Simulation summary

Q: What does r²SCAN+rVV10 give for Pb-site Cd in orthorhombic O2 Pb1 in Pnma, No. 62 (with 12.5% cadmium)?
A: The electronic DOS in a window of about ±0.4 eV centered on the Fermi energy is 0.752 states/eV per atom.

Task: estimate the r²SCAN+D3(BJ)-ATM result for N-site C in cubic Ga2 N1 V3 in P4132, No. 213 (with 25% carbon).
Answer: electronic DOS in a window of about ±0.4 eV centered on the Fermi energy 0.555 states/eV per atom

Q: What does PBEsol give for tetragonal Fe1 Ni2 Pt1 in I-4m2, No. 119?
A: The electronic DOS in a window of about ±0.4 eV centered on the Fermi energy is 1.059 states/eV per atom, the spin polarization near E_F is -34.92 %, the Voigt–Reuss–Hill shear modulus is 98.14 GPa, the E_Hill is 257.9 GPa, the second-order elastic constant C11 is 308.8 GPa and the second-order elastic constant C12 is 192.9 GPa.

Q: What does r²SCAN+rVV10 give for tetragonal Co8 Ta3 Ti1 in P-4m2, No. 115?
A: The electronic DOS in a window of about ±0.4 eV centered on the Fermi energy is 1.072 states/eV per atom, the spin polarization near E_F is 1.31 % and the max. atomic spin moment m_s is 1.493 μ_B.

Task: estimate the PBEsol result for tetragonal Ir2 La1 Ti2 in I4/mmm, No. 139.
Answer: electronic DOS in a window of about ±0.4 eV centered on the Fermi energy 0.879 states/eV per atom

Task: estimate the PBEsol result for a neutral Mg vacancy (site 2 of 3) in triclinic Mg5 Pt3 in P-1, No. 2 (32 atoms per supercell).
Answer: electronic DOS in a window of about ±0.4 eV centered on the Fermi energy 0.344 states/eV per atom

Q: What does PBEsol give for trigonal Ag1 In1 Zn1 in P3m1, No. 156?
A: The electronic DOS in a window of about ±0.4 eV centered on the Fermi energy is 0.339 states/eV per atom.

Q: What does r2SCAN give for W-site Ag in orthorhombic Pt2 W1 in Immm, No. 71 (on 1 of 9 sublattice sites)?
A: The electronic DOS in a window of about ±0.4 eV centered on the Fermi energy is 0.550 states/eV per atom.

Q: What does LAK give for MgCdB4 in Pmmm?
A: The electronic DOS in a window of about ±0.4 eV centered on the Fermi energy is 0.194 states/eV per atom.

Task: estimate the PBEsol result for a neutral interstitial H atom in rhombohedral Cu1 In1 Sn1 in R-3m, No. 166 (24 atoms per supercell).
Answer: electronic DOS in a window of about ±0.4 eV centered on the Fermi energy 0.343 states/eV per atom

Task: estimate the SG4 result for rhombohedral Hf2 Se3 in R-3, No. 148.
Answer: electronic DOS in a window of about ±0.4 eV centered on the Fermi energy 0.424 states/eV per atom

Q: What does PBEsol give for FeCu4SeS3 in Cm?
A: The electronic DOS in a window of about ±0.4 eV centered on the Fermi energy is 0.410 states/eV per atom, the spin polarization near E_F is 37.01 %, the max. atomic spin moment m_s is 2.903 μ_B and the enthalpy of mixing ΔH_mix from the I-42m end members FeCu4S4 and FeCu4Se4 is 0.902 meV per atom.